## clean (0001) surface of ruthenium, reaction [C4H9S]* + HfCp2Cl2 → Cl* + [C4H9S]Hf(C5H5)2Cl (HfCp2Cl2 = dichlorobis(cyclopentadienyl)hafnium) at a full inhibitor layer of butanethiol (bound by BuSH → C4H9S* + ½ H2; 5.7 per nm²), less one molecule per cell,, surface cell area 1.57 nm², p = 10 Pa
transition-state theory on rev-vdW-DF2//r2SCAN+rVV10 results
remark: not checked against measurements; a higher saddle may lie on the way; from a constrained structure, not a true saddle; with estimated vibrations
base-10 logarithm of the per-site net rate in s⁻¹ at 150 °C, assuming no competing reactions: -36.5
base-10 logarithm of the per-site net rate in s⁻¹ at 250 °C, assuming no competing reactions: -30.0
base-10 logarithm of the per-site net rate in s⁻¹ at 350 °C, assuming no competing reactions: -25.5

## aqueous conversion of [Ce(H2PO4)(H2O)8]³⁺ (tricapped trigonal prismatic, singlet, ligand bound by 1 phosphoryl O, protonated at phosphoryl O ×2) to [Ce(H3PO4)(OH)(H2O)6]³⁺ (square antiprismatic, singlet, ligand bound by 1 phosphoryl O, protonated at phosphoryl O ×3), balanced by liquid water; ligand, in any protonation state: phosphate
PBE0-D3(BJ)/SMD//B3LYP-D4 with no outer waters results
remark: not checked against measurements
ΔG°(25 °C): -9.6 kJ mol⁻¹

## bare anatase TiO2(101), recoil ejection of O from the surface, O recoil perpendicular to and away from the surface, site 0.64 Å below the outermost atom, 3 O–Ti surface bonds, cell area 1.16 nm², 0 K
r2SCAN molecular dynamics results
remark: not checked against measurements; from the kinematics of one elastic head-on hit from behind, so not a sputtering threshold
He ion energy at which the maximum energy transfer equals the threshold recoil energy: 15.3 eV
Ne ion energy at which the maximum energy transfer equals the threshold recoil energy: 9.96 eV
Ar ion energy at which the maximum energy transfer equals the threshold recoil energy: 12.0 eV
Kr ion energy at which the maximum energy transfer equals the threshold recoil energy: 18.3 eV
Xe ion energy at which the maximum energy transfer equals the threshold recoil energy: 25.4 eV
electron beam energy at the knock-on threshold: 67.2 keV

## the gas-phase dissociation HfCl → Hf + Cl
B2GP-PLYP-D3(BJ)//ωB97X-D3(BJ) results
remark: not checked against measurements; spin-contaminated; an atom's spin-orbit lowering may be too small
bond dissociation energy D_0: 5.08 eV

## gaseous HfCpH2⁻, anion of: (cyclopentadienyl)dihydridohafnium
ωB97M-V//ωB97X-D3(BJ) results
remark: a ground state's spin is unsure
GS spin multiplicity: 1

## rutile cell of 16 TiO$_2$ formula units with substitution of 1 Al for Ti and 1 Cl for O, Cm symmetry, lowest in energy of the configurations tested, zero-stress cell, axes as in ideal rutile (a ≤ b), single domain at constant strain and 0 K
LDA results
remark: the same calculation in r2SCAN+rVV10 missed its lab check; the rutile cell can't hold a distortion that may lower it; seems to include a switch that may be irreversible; the cell is polar, so this may be a frozen ferroelectric's response; undoped rutile TiO2 comes out much too soft
differential permittivity along c averaged over fields from −1 to +1 MV/cm: 247
field-induced polarisation along c at 1 MV/cm, stiffer sense: 16.45 μC/cm²
energy storage density at 1 MV/cm in the stiffer direction along the c axis: 6.25 J/cm³
field-induced polarisation along c at 1 MV/cm, softer sense: 27.15 μC/cm²
capacitive energy density at a c-axis field of 1 MV/cm (dielectrically softer polarity): 7.68 J/cm³

## Al(MeCp)I2 adsorbed on Al/Sc-terminated Al3Sc(111)
detailed balance with unit sticking on optB88-vdW//rev-vdW-DF2 results
remark: the same calculation in rev-vdW-DF2 missed its lab check on binding energies
log10 k$_{des}$(200 °C) in s⁻¹: -9.4
log10 k$_{des}$(300 °C) in s⁻¹: -4.7
log10 k$_{des}$(400 °C) in s⁻¹: -1.5

## hexagonal CaCdGe (space group No. 189), cell and coordinates from the r²SCAN meta-GGA
r2SCAN + spin-orbit coupling results
remark: its Fermi surface is small, so slight doping could change this greatly
ρ₀λ product along a (constant mean free path approximation): 337 ×10⁻¹⁶ Ω m²
resistivity–mean free path product for transport along c, constant-λ approximation: 215 ×10⁻¹⁶ Ω m²
ρ$_{0λ}$ from the directionally averaged conductivity in the constant-mean-free-path approximation: 283 ×10⁻¹⁶ Ω m²

## a-Ta$_2$O$_5$ (4.7 OH/nm²), reaction O-H* + HfCl4 → O-HfCl3* + HCl (first ligand exchange), lateral cell size 1.27 nm²
transition-state theory on HSE06-D3(BJ)//r2SCAN+rVV10 results
remark: r2SCAN+rVV10 missed its lab check on barriers; one patch of a glass that a learned potential made
log10 of the rate constant (s⁻¹) for reaction from the adsorbed state at 100 °C: 5.3
log10 of the rate constant (s⁻¹) for reaction from the adsorbed state at 200 °C: 7.1
log10 of the rate constant (s⁻¹) for reaction from the adsorbed state at 300 °C: 8.3
log10 of the rate constant (s⁻¹) for reaction from the adsorbed state at 400 °C: 9.1

## gaseous W(NH2)2⁺, quartet, cation of: diamidotungsten
ωB97X-D3(BJ) results
vibrational zero-point energy: 1.365 eV
lowest vibrational frequency in the harmonic approximation: 163 cm⁻¹
highest harmonic frequency: 3611 cm⁻¹

## Al replacing In, plus added H, near the interface of an amorphous Al$_2$O$_3$ layer on amorphous In$_3$GaZn$_2$O$_8$, z = 2.3 Å into amorphous In$_3$GaZn$_2$O$_8$, with z = 0 at interface 1
HSE06 results
remark: one site in one model
total spin moment in charge state 0: 1 Bohr magnetons
peak single-atom spin from Hirshfeld population analysis, on In, in the 0 charge state: 0.27 Bohr magnetons

## a Si dangling bond (backed by three Si) near the interface of HfSiO4 on Si(001), 0.5 Å into the Si from interface 2, the lower (001) face of Si against HfSiO4, total charge 0, reaction: Si• + H2 → Si-H + H
r2SCAN+rVV10 results
remark: one path at one site in one model; the released atom ends up bonded, not free; an end point may not be fully relaxed; the same calculation in HSE06 missed its lab check
initial-state energy, E$_{IS}$, with the lone neutral dangling bond and H$_2$ in the gas phase as the energy zero: -0.02 eV
reaction energy at infinite separation of reactants and products: 1.17 eV

## non-crystalline In–Ga–Zn oxide with [In]:[Ga]:[Zn] = 2:1:2, In atom (neighbours O at 2.03, 2.04, 2.10, 2.22 and 2.53 Å; nearest metal Zn at 3.04 Å; 2.27 Å from the defect) at an O vacancy (charge +2; the missing O was bonded to 2 In and 2 Zn; nearest metals Zn at 1.8 Å, In at 2.3 Å, Zn at 2.9 Å, In at 2.9 Å and Zn at 3.2 Å)
r2SCAN ΔSCF results
remark: not checked against measurements; a learned potential made the glass; without the cell's charged background, about 0.2 eV higher per unit of positive charge
core-electron binding energy shift ΔCEBE of In 3d from the In mean in the defect-free film: 0.14 eV

## W on an outer site of N in free-standing monolayer WSi2N4
HSE06 results
ground-state charge for electron chemical potential at midgap: 0.00 e
most positive thermodynamically stable charge: 0.00 e
stable charge state, min.: -1 e

## monoclinic InGaZnO$_4$ (space group No. 10), iridium-on-gallium substitution, Ga and Zn ordered in rows, charge +3, spin 1/2, about Cs symmetry, nucleus: Zn with 4 O at 1.92 to 2.22 Å, 3.46 Å from the atom with the most spin, mean of 2 alike
PBEsol on HSE06 geometries results
remark: the isotropic part lacks core polarization
a$_{iso}$(⁶⁷Zn): -1.05 MHz
b(⁶⁷Zn) (hyperfine convention A∥ = a + 2b): 0.10 MHz

## amorphous SiO2 with 4.1 OH per nm², band of the O-H stretch of weakly hydrogen-bonded OH bonded to Si (one mode per cell) at the reacting site before the step O-H* + HfCl4 → O-HfCl3* + HCl, 1.5 nm² cell
PBEsol results
remark: not checked against measurements; one small patch, and a learned potential made the glass; rough, from few k-points
infrared intensity per cell, sum of the two in-plane polarizations: 280 km/mol

## MgCl$_2$ (10$\bar{1}$4), reaction Mg* + 2 Cl* + H2O(g) → Mg vacancy + MgCl(OH)(g) + HCl(g) at a top Mg atom (originally bonded to 5 Cl), A = 1.56 nm² per surface cell
RPBE//r2SCAN+rVV10 results
remark: r2SCAN+rVV10 missed its lab check on which materials etch
overall ΔE per removed atom: 2.84 eV

## Si–Sn bond oxidation in SiF$_3$-SnH$_3$ (SiGeSn model cluster) by aqueous HO$_2$⁻, 3 additional explicit water molecules, 1 M etchant, stepwise oxidation
ωB97M-V/C-PCM//B3LYP-D4 results
remark: this method missed its lab check
Gibbs energy of the fourth intermediate relative to the separated reactants (with the bond broken and a new group on the center, 25 °C): -50.5 kJ/mol
G$_{rel}$ (TS5, H transfer, 25 °C, zero at separated reactants): -47.3 kJ mol⁻¹
Gibbs energy of the fifth intermediate relative to the separated reactants (with the bond broken and a new group on the center, 25 °C): -57.8 kJ/mol
Gibbs energy of the sixth transition state relative to the separated reactants (Si-Sn forms, 25 °C): -36.2 kJ/mol
ΔG(INT6) vs. separated reactants (adduct, 25 °C): -57.1 kJ mol⁻¹
Gibbs energy of the seventh transition state relative to the separated reactants (Si-O breaks, 25 °C): -55.8 kJ/mol

## baddeleyite-type HfO$_2$, fluorine-fluorine pair (F$_{\mathrm{O}}$–F$_{\mathrm{O}}$), charge 0, on the O site with 3 Hf at 2.04 to 2.14 Å, atom: Hf with 5 O at 2.04 to 2.36 Å and 2 F at 2.20 to 2.58 Å, 1.9 Å from the defect
r2SCAN results
QTAIM atomic charge of Hf in the ground state: 2.35 e
Bader charge difference Δq of Hf (defective minus pristine crystal): -0.30 e

## N occupying the oxygen site in amorphous 1:4:1 In-Ga-Zn oxide, O site originally coordinated by three Ga at 1.85, 1.90 and 2.13 Å and one Zn at 2.20 Å
DD-PBE0 results
remark: a learned potential made the glass; not checked against measurements, and a related check on crystals missed; one site in one model; includes a lasting rearrangement of the glass
(+1/-1) charge transition level below the CBM: 1.35 eV
(+1/-1) charge transition level above the VBM: 2.67 eV

## isolated He⁰–Sr⁰ atom pair, lowest-energy state found, separate α and β spatial orbitals
scalar-relativistic CCSD(T) results
remark: unlike r2SCAN's
net number of unpaired electrons at 0.5 Å: 0.00

## single Fe atom on suspended single-layer 1H-WS$_2$ with one V_S in the top face, landing site for approach from below
r2SCAN+rVV10 results
remark: this method missed its lab check
vertical displacement from the sheet midplane, upward positive: -2.81 Å

## substrate-free alpha-Ga$_2$O$_3$ film (R$\bar{3}$c corundum) with (0001) orientation and 6 layers of cations, indexed with a = 5.0 Å, b = 5.0 Å, c = 13.4 Å, coverage of 1 H$_2$O per 22 Å² on each surface
r2SCAN+rVV10 results
remark: not checked against measurements; sensitive to the arrangement of H; the k-mesh can miss a band edge
VBM depth below the mean vacuum level of the two faces: 7.75 eV
χ (mean of both faces): 4.18 eV
calculated VBM–CBM gap (counting any surface states): 3.56 eV

## TiSi$_2$(131) surface step SiH$_2$Br(ad) → SiHBr(ad) + H(ad) (Strukturbericht C54, Si/Ti-terminated, cell edges a < b < c)
r2SCAN+rVV10//rev-vdW-DF2 results
remark: the same calculation in rev-vdW-DF2 missed its lab check; the barrier may be too low, as DFT didn't follow the whole path
energy barrier for the surface reaction from the adsorbed initial state: 0.35 eV